compound  space group  system  functional  remark  result
Al2O3 (amorphous)  -  one Ar atom  transition-state theory on r2SCAN+rVV10  not checked against measurements; a learned potential made the glass; uncertain by an order of magnitude or more; a real film may be far more permeable; in some cells the gas only turns or shifts at the saddle, or a lower path may be missing  base-10 logarithm of the dilute-gas permeability P in mol/(m s Pa) at 25 °C, median across 5 cells -97.4; base-10 logarithm of the dilute-gas permeability P in mol/(m s Pa) at 200 °C, median across 5 cells -66.7; base-10 logarithm of the dilute-gas permeability P in mol/(m s Pa) at 400 °C, median across 5 cells -51.2
Cu (111), bare  -  reaction Hf(NMe2)4 → C8H23HfN4* + H* (by C-H scission; Hf(NMe2)4 = tetrakis(dimethylamido)hafnium) at a full inhibitor layer of acetic acid (bound by AcOH → C2H3O2* + ½ H2; 6.7 per nm²), less one molecule per cell,, 1.48 nm² supercell, gas pressure 10 Pa  transition-state theory on optB88-vdW//r2SCAN+rVV10  not checked against measurements; with estimated vibrations  Arrhenius Ea of the reaction from the adsorbed state at 250 °C 1.14 eV; log10[k(250 °C)/s⁻¹] for the adsorbed precursor state reacting -1.0; log10 of the probability of reaction per gas-surface collision at 250 °C -11.8
surface step CH3CHO* + O* → CH2CHO* + OH* on the (110) face of molybdenum  -  -  RPBE//rev-vdW-DF2  -  barrier height from the separately adsorbed reactants 1.54 eV
perovskite SrTiO3 with 3 Ba for Sr in 4 formula units  -  lowest arrangement found, (001) film at -2% biaxial strain, space group P4mm, pseudocubic axes a ≤ b, single domain at 0 K and fixed strain  PBEsol  the same calculation in r2SCAN+rVV10 missed its lab check; for one orientation of the dopants; the cell is polar, so this may be a frozen ferroelectric's response; r2SCAN+rVV10 missed a lab check of how strain shifts anatase's soft mode; omits the quantum motion that keeps real SrTiO3 non-polar  polarisation response to a 1 MV/cm field normal to the film, in the more polarisable sense 2.39 μC/cm2; energy stored per unit volume at a through-thickness field of 1 MV/cm of the softer polarity 1.21 J/cm³
wurtzite AlN alloyed with Zn and Ti at 8.33% and 8.33% of the cation sites, respectively  -  stress-free, single Al40Zn4Ti4N48 special quasirandom structure, collective polarization reversal through the hexagonal-BN-like intermediate  HSE06 on r2SCAN+rVV10 geometries  -  calculated band gap (at the transition state) 2.55 eV
gas-phase ion-pair formation e⁻ + TaCl4(NHtBu) → TaCl4⁻ + NHtBu⁺ (rearranged) + e⁻  -  -  r2SCAN-D4//ωB97X-D3(BJ)  not checked against measurements; a ground state's spin is unsure  thermochemical onset at 0 K 6.70 eV
adsorbed SiH3SiHSiH3 on Si-terminated tetragonal MoSi2(112)  -  -  r2SCAN+rVV10//rev-vdW-DF2  the same calculation in rev-vdW-DF2 missed its lab check  formation energy referenced to gas-phase SiH4 and H2 -1.09 eV
adlayer of NiCp on Ni-terminated δ-Ni2Si(100) (axes b < a < c)  -  supercell area of 1.05 nm²  RPBE//rev-vdW-DF2  not checked against measurements; lies above a mixture of thinner and denser layers in rev-vdW-DF2  E_f per adsorbate at 2.9 nm⁻² (average, referenced to Ni(s), CH4(g) and H2(g)) 6.42 eV
single Cu atom on unsupported 1H-phase TaS2 monolayer with one Ta atom removed  -  adatom at its binding site  rev-vdW-DF2  -  electrons lost by Cu according to Bader charge analysis 0.44 e; site-projected moment of Cu (Hirshfeld scheme) 0.00 μB; total spin magnetic moment 0 μB; nearest-neighbor Cu–S distance 2.17 Å; nearest-neighbor Cu–Ta distance 3.15 Å
lone Pt adatom on the Ru(0001)-(1×1)-H surface with H at the fcc sites  -  including reactions with the surface  r2SCAN+rVV10  this method missed its lab check; it reacts with the surface, and a lower structure may well be missing  E_bind vs. free atom (> 0 if bound) 4.67 eV
one Mo atom on free-standing monolayer 1H-MoS2 with one S vacancy in the upper face, at 4% biaxial tension  -  -  rev-vdW-DF2 on r2SCAN+rVV10 geometries  the same calculation in r2SCAN+rVV10 missed its lab check; the top is a crossing of two electronic states; a lower path may be missing  ETS (through-sheet penetration, free atom = 0) -2.63 eV; transition-state energy for passing through the sheet, relative to an adatom on the pristine sheet -0.67 eV
clean amorphous InGaZnO4 surface  -  Cl atom (bonded to Ga of the surface) of reacted SiHCl3 (split into Cl2HSi (on O and Zn) and Cl (on Ga)), 0.86 nm⁻² coverage  PBEsol ΔSCF on r2SCAN+rVV10 geometries  not checked against measurements; one small patch, and a learned potential made the glass; other products may be lower  ΔBE(Cl 2p3/2) vs. Cl bonded to Si in SiHCl3(g) -1.89 eV
TaCpN adsorbed on N-terminated ε-TaN(10-11)  -  -  rev-vdW-DF2  -  q_Bader(ads) -0.26 e; ΔWF on adsorption, 1.12 nm² per adsorbate -0.60 eV; highest unscaled harmonic adsorbate frequency ω_max 3154 cm^-1
a-SiC:H with 42 at.% H (modeled as Si40C44H60)  -  reaction Si-CH3 + H2O → Si-OH + CH4 of one molecule with one Si-CH3 bond, at a representative 1.88 Å Si–C bond, with the attacked Si coordinated by 4 C, and the leaving C by 3 H and 1 Si at 106°, 108° and 120° to that bond  PBE0-D3(BJ) on r2SCAN+rVV10 geometries  the glass is a bond-switching model  calculated band gap at Γ of the host cell before the molecule is added 4.47 eV; calculated HOMO–LUMO gap of the reactant-complex cell at Γ 4.46 eV; calculated E_LUMO − E_HOMO at Γ for the TS cell 4.44 eV; calculated zone-center band gap of the reacted supercell 4.46 eV
amorphous In-Ga oxide (In:Ga = 3:1)  -  O atom (bonded to 2 In and 1 Ga; 3.48 Å from the defect) at interstitial H (charge -1; as a hydroxyl; nearest metals Ga at 2.5 Å, Ga at 2.5 Å, In at 2.5 Å, In at 2.6 Å and In at 2.7 Å)  HSE06 on r2SCAN geometries  such values missed their lab check; a learned potential made the glass; metals trap two of the electrons, and in HSE06 such forms are almost never as stable as charge +1  ¹⁷O NMR quadrupolar coupling parameter C_Q 4.77 MHz
a-Si2N2O with NH2, OH and NH surface densities of 1.7, 3.4 and 3.4 nm⁻²  -  reaction Ge2H6 → Ge2H5* + H* (with the H going to the surface's N or O, opening one of the surface's Si-N bonds), 1.18 nm² supercell, gas pressure 10 Pa  transition-state theory on optB88-vdW//r2SCAN+rVV10  r2SCAN+rVV10 missed its lab check on sticking probabilities; an unconfirmed saddle; its edge-sharing tetrahedra may be unusually reactive; one patch of a glass that a learned potential made; the product can fall back, so it assumes a further step that takes 1 s; the saddle may be that of another motion; the slab has a lower form; with estimated vibrations  log10 of the net rate per site in s⁻¹ at 150 °C, for this reaction in the absence of competing ones -13.2; log10 of the net rate per site in s⁻¹ at 250 °C, for this reaction in the absence of competing ones -12.9; log10 of the net rate per site in s⁻¹ at 350 °C, for this reaction in the absence of competing ones -12.9; log10 of the net rate per site in s⁻¹ at 450 °C, for this reaction in the absence of competing ones -12.9
polar orthorhombic (Pca21) HfO2 with Fe on 6.25% of the cation sites and compensating vacancies on 1.56% of the O sites  -  stress-free, one quasi-random Hf30Fe2O63 cell, lowest unconstrained path found for polarization reversal in 32 formula units  LDA  not checked against measurements  switching barrier Eb 41.1 meV per formula unit
the reaction CH3* + O* → CH2* + OH* on Co(0001)  -  -  harmonic transition-state theory on r2SCAN+rVV10//rev-vdW-DF2  the same calculation in rev-vdW-DF2 missed its lab check on barriers  lg(kf/s⁻¹) at 200 °C, site-normalised, unit coverages 1.5; lg(kf/s⁻¹) at 300 °C, site-normalised, unit coverages 3.5; lg(kf/s⁻¹) at 400 °C, site-normalised, unit coverages 5.0; log10 of the reverse rate coefficient in s⁻¹ per surface site at 300 °C, for unit coverages of the reacting species 6.6
a-SiO2 on (010)-oriented β-Ga2O3  -  Ga atom (bonded to 5 O at 1.77 to 2.02 Å; 0.5 Å into the amorphous SiO2 from the interface) in a stack  HSE06  one small model of the interface  Ga IAO charge (ground state) 1.18 e
splitting of a free InF3 molecule into neutral InF2 and F fragments  -  -  r2SCAN-D4//ωB97X-D3(BJ)  not checked against measurements  ΔE_diss(0 K) 4.27 eV
InAl7N8  Cm  Ni on In's site, an ordered alloy  r2SCAN with HSE06 band edges  less sure for a partly filled d or f shell; a charge may not be stable; the host's gap may be too narrow; this method missed its lab check  double donor level (+2/+1) above Ev 0.11 eV; double donor level (+2/+1) below Ec 4.42 eV
the asymmetric 48.9° grain boundary (1 -4 0)/(-10 -2 7) (Σ51) in bcc W  -  -  PBEsol + SOC + Landauer transport  the same calculation in r2SCAN missed its lab check  specific resistance 1.78 fΩ m²; mean electron reflection probability for incidence from the (1 -4 0) grain 59.5 %; mean electron reflection probability for incidence from the (-10 -2 7) grain 57.2 %; Landauer conductance per unit area 0.3281 ×10¹⁵ S/m²
aluminum (Al)  #225  Mn_Al at the ISF on the (111) plane  RPBE on r2SCAN geometries  not checked against measurements; the reference site may not be converged  E_seg at the site nearest the fault plane, negative for binding 0.053 eV; ΔE_seg (most favorable site near the fault, negative = segregation favored) -0.028 eV
interstitial O in amorphous Ga-Zn oxide (Ga:Zn = 5:1)  -  at a site where it rests at charge 0 as a peroxide ion, with O bonded to Ga at 2.06 Å, Ga at 2.07 Å, and O bonded to Ga at 1.93 Å, Ga at 2.06 Å  HSE06 (relaxed in HSE06)  a learned potential made the glass; not checked against measurements, and a related check on crystals missed; the RPA puts such levels lower in energy; one site in one model  transition level (0/−2) below Ec 1.67 eV
4H-silicon carbide  -  vanadium at the Si position, Si(k) site, total magnetization 0 μ_B (q = +1) and 1 μ_B (q = 0)  DD-r2SCAN + one-dimensional multiphonon theory with HSE06 coupling  such values missed their lab check badly, and real capture can be far faster  direct MPE hole capture cross section at 300 K (initial charge 0) 2.1e-19 cm²
free-standing (110) slab of polar orthorhombic (Pca21) HfO2 with 8 cation layers  -  polar axis: c, adsorbed H2O: 1 per face, cell area: 36 Å²  r2SCAN on r2SCAN+rVV10 geometries  not checked against measurements  energy measured from the monoclinic (P21/c) bulk and a reservoir of free H2O at 0 K 295.5 meV per cation; parent bulk phase energy with the monoclinic (P21/c) bulk set to zero 61.7 meV per cation
α-quartz silica  -  Ir at the Si position, each chemical potential set to the energy per atom of the pure element  HSE06  a hybrid suits this metal reservoir poorly; not checked against measurements  ΔHf (EF = E_VBM + Eg/2) 10.31 eV; equilibrium charge state for a mid-gap Fermi level 0.00 e; ΔEf(q = +2) with the Fermi energy at the VBM 7.79 eV; ΔEf(q = +1) with the Fermi energy at the VBM 7.91 eV; ΔEf(q = 0) with the Fermi energy at the VBM 10.31 eV; ΔEf(q = -1) with the Fermi energy at the VBM 14.62 eV
β-Si3N4(0001) with surface densities of 6.0 nm⁻² for NH2 and 6.0 nm⁻² for NH  -  band of the symmetric N-H stretch of weakly hydrogen-bonded NH2 bonded to Si (3 modes per cell) at the reacting site after the step N-H* + SiMe3(NMe2) → N-SiMe2(NMe2)* + CH4, 1.5 nm² surface cell  r2SCAN+rVV10  the product may have lower forms  average length of the bonds undergoing the stretching vibration 1.012 Å; longitudinal interatomic force constant (Cartesian IFC) of the bond 41.5 eV/Å²; HB length (H...N) 2.27 Å
elementary step CH3CCHC(CH3)O* → CH3CCHCCH3* + O* at the Al/Ni-terminated (110) surface of NiAl  -  -  harmonic transition-state theory on r2SCAN+rVV10//rev-vdW-DF2  the same calculation in rev-vdW-DF2 missed its lab check on barriers  log10 k_fwd (s⁻¹) at 200 °C 9.8; log10 k_fwd (s⁻¹) at 300 °C 10.4; log10 k_fwd (s⁻¹) at 400 °C 10.9; log10 of the reverse rate coefficient in s⁻¹ per surface site at 300 °C, for unit coverages of the reacting species 4.9
wurtzite CoO(0001) with 5.7 bridging OH per nm² (a model of native cobalt oxide)  -  reaction O-H* + Hf(OiPr)4 → O-Hf(OiPr)3* + iPrOH (Hf(OiPr)4 = tetraisopropoxohafnium), surface cell area 1.40 nm²  optB88-vdW//r2SCAN+rVV10  not checked against measurements; this method nearly closes the oxide's gap  ΔE_rxn (separated reactants → adsorbed products) -2.62 eV; energy of the separated products relative to the separated reactants -1.92 eV; energy of desorption of the volatile product 0.69 eV
Ir  Fm-3m  in tension along [221], other stresses relaxed  r²SCAN  not checked against measurements; approximate; only a few wavevectors were tested  critical true stress σc (phonon instability occurs first) 31.6 GPa; nominal tensile strain at the onset of instability 7.2 %
niobium diboride (NbB2)  #191  Ru interstitial  r²SCAN  not checked against measurements; the ideal crystal is unstable in this method; it pushes an atom of B off its site  dissolution energy of Ru, referenced to bulk Ru 6.55 eV